Calculated properties

crystal; symmetry; system; functional; result
LaY3Hf2Ta2N10; Pm; -; r²SCAN; net magnetic moment μ 0.00 μB/atom
RbRu2O6; P-31m; neutral O vacancy; r²SCAN; change in net magnetic moment per vacancy 0.65 μB
Ce3(PO4)4; P-1; -; r²SCAN+U; calculated band gap E_g 1.19 eV
La6Ac2O10NF; P2/m; -; r²SCAN; volume 17.1 A^3/atom
Ta6Au5C4; R-3m; -; r²SCAN; net magnetic moment μ 0.00 μB/atom
PbTi2O6; P-31m; -; r²SCAN+rVV10; net magnetic moment μ 0.00 μB/atom
MgBe2Te2Se; P3m1; -; r²SCAN+rVV10; "density 4.41 g/cc; decomposition energy ΔE_d (compound minus competing phases) 38 meV/atom; cohesion energy 3.66 eV/atom"
VFeCuB6; P63/mmc; -; r²SCAN; "largest local moment 2.83 μB; μ_0M 0.48 T; abs(P(E_F)) 24 %; energy by which FM order is favored over the best competing order 7.6 meV per magnetic atom"